PET-MAD-S 1.6 (machine-learned potential) run on FrNa2Ag3Sb2 (space group R-3m) finished: polycrystalline shear modulus in the Voigt-Reuss-Hill approximation = 10.47 GPa, Hill-averaged Young's modulus = 26.43 GPa, c11 = 38.04 GPa, c12 = 16.63 GPa, c13 = 13.83 GPa, c33 = 17.60 GPa
r2SCAN run on Pd5In (space group C2/m, #12) finished: ρ = 11.49 g/cm^3, mean nearest-neighbour distance = 2.794 Å, cell parameter a = 4.848 Å, b = 8.439 Å, c = 4.833 Å, lattice parameter β (conventional cell) = 108.9 degrees
HSE06 run on ordered Mg0.25Cd0.75O (space group Cmmm, #65), Cmmm ordering finished: computed band gap = 1.34 eV
OFR2 run on MnS6F2 (space group C2/m, #12), biaxially strained by -3.6% in the (010) plane, cell otherwise fixed finished: highest spin moment of any atom = 4.465 Bohr magnetons
PBEsol run on ordered ZrNbAl0.5Ga0.5 (space group P4/nmm, #129) finished: volume per atom = 18.7 Å³/atom
HSE06+BSE run on GeH3Cl (space group Cmc21), at 3 GPa finished: Eb (lowest direct exciton) = 0.836 eV, lowest dipole-allowed exciton energy = 5.242 eV, refractive index n at 589 nm with electron-hole interaction = 2.022
r2SCAN run on RbRuS2 (space group C2/c, #15) finished: min. Rb–1NN distance = 3.421 Å, maximum distance from Rb to its first-shell neighbors = 3.557 Å
PET-OMat-S (machine-learned potential) run on α-cesium perrhenate finished: volume per atom = 23.2 Å³/atom
r2SCAN run on CrPO4 (chromium(III) phosphate) (space group Cmcm, #63), at a pressure of 15 GPa finished: polycrystalline shear modulus in the Voigt-Reuss-Hill approximation = 101.5 GPa, Hill-averaged Young's modulus = 260.6 GPa, Poisson's ratio νH in the Hill approximation = 0.283, polycrystalline longitudinal sound velocity = 8.792 km s⁻¹, polycrystalline transverse sound velocity = 4.833 km s⁻¹, Debye temperature derived from elastic moduli = 761.1 K
r²SCAN+rVV10 run on Mg3Pd3P4 (space group P-43m, #215), lattice fixed to that of Mg3Cu3P4 (remark: doubtful) finished: density of electronic states g(E) within roughly 0.2 eV on either side of the Fermi level = 0.430 states/eV per atom
r2SCAN run on HfZr3Ti3Sn (space group P3m1, #156) finished: formation enthalpy = -0.09 eV/atom
BEEF-vdW run on Li2SnS2Se (space group Cmc21, #36) finished: conduction-band effective mass = 0.50 m0